At the r²SCAN level, Mn$_{2}$FeB$_{2}$(111) [Cmmm, #65] (slab: large) shows an oxygen adsorption energy calculated with the r²SCAN functional of -1.279 eV.